Calculations on SrHfS4 [P42/mmc] with HSE06 yield a calculated bandgap energy of 0.98 eV. With the RPA on the volume (on r²SCAN's orbitals), we obtain for MgZn₂P₂ [P-3m1] a volume in the random-phase approximation of 17.37 A^3/atom. With r²SCAN+U, we obtain for MnAlF₇ [P2₁/c] a volume per atom of 11.4 A^3/atom. Calculations on BeCrO₃ [Pmn2₁] (compare: mixture) with PBEsol against the same mixture relaxed again yield an energy above the competing phase assemblage at the GGA-PBEsol level of 31 meV atom⁻¹. With r2SCAN, we obtain for SrO₂ [C2] a calculated minimum direct band gap of 0.87 eV. With r2SCAN, we obtain for the Pd₁₅P₂(10-14) surface [R-3] a work function Φ of 4.93 eV. With r2SCAN, we obtain for Y₃O₄ [C2/m] a formation energy from the elements of -3.63 eV per atom. With r2SCAN, we obtain for MnCo2Ga3 [P4/mmm] a volume per atom of 12.4 A^3/atom. With r2SCAN, we obtain for FeSn₂Ge [P-3m1] a ρ of 5.88 g cm⁻³, a signed distance to the hull of all other phases (positive above) of 72 meV atom⁻¹, an energy of cohesion of 3.72 eV per atom and a total DOS at the Fermi energy of 0.34 per eV per atom. Calculations on CuInO(AsO₄) [C2/c] with r²SCAN+rVV10 yield a formation energy from the elements of -1.38 eV per atom. Calculations on Sc2MoO5 [P21/c] with r2SCAN yield a volume per atom of 11.3 A^3/atom. With r2SCAN, we obtain for Mn2Zn2C [P-3m1] a modulus of rigidity of 87 GPa and a Young's modulus E of 214 GPa. Calculations on Cr₂InAs₃ [P3] with r²SCAN+rVV10 (remark: the magnetic order is undecided) yield a maximum local magnetic moment of 3.05 Bohr magnetons, a saturation magnetization of 0.20 T, a magnitude of the spin polarization at the Fermi level of 16 % and an energy gain of the FM state over the most stable alternative spin configuration of -16 meV per magnetic atom. Calculations on SrBi2NiSe5 [P3] with r2SCAN yield a formation energy from the elements of -0.77 eV per atom. With G0W0@r²SCAN, we obtain for Na₂Se₂O₇ [P-1] a G0W0 onset of fast impact ionisation for electrons of 13.4 eV, a G0W0 onset of fast hole-initiated impact ionisation of 10.6 eV, a G0W0 electron lifetime at 15 eV above the CBM of 5.37 fs and a calculated G₀W₀ QP energy gap taken as input to the ionization rates of 7.10 eV. Calculations on La₄Ni₅Ru [C2/m] with r2SCAN yield a magnetic moment per atom of 0.00 μ_B/atom. With r²SCAN+rVV10, we obtain for ZnGaPO [P2₁] a calculated bandgap energy of 0.19 eV. Calculations on the Tl₉BiTe₆(001) surface [I4/m] with r²SCAN+rVV10 yield a surface energy γ of 0.30 J/m^2. With r²SCAN0, we obtain for CsPO3 [P21/c] a calculated bandgap energy of 8.31 eV. Calculations on ClF₆ [Im-3m] with r2SCAN yield a maximum local magnetic moment of 0.14 Bohr magnetons, a saturation magnetization of 0.00 T and a magnitude of the spin polarization at the Fermi level of 0.00 %. Calculations on Ag₂GaAlS₄ [I-4] with HSE06 yield a calculated bandgap energy of 2.71 eV. Calculations on MnPtO₄ [I4₁md] with r2SCAN yield a magnetic moment per atom of 0.00 μ_B/atom. With r²SCAN+U, we obtain for CuNiCoFeO4 [Pbca] a ρ of 5.99 g cm⁻³ and a signed distance to the hull of all other phases (positive above) of 29 meV atom⁻¹. With r²SCAN+U, we obtain for LiNiMnO₄ [Imma] a formation energy from the elements of -1.71 eV per atom.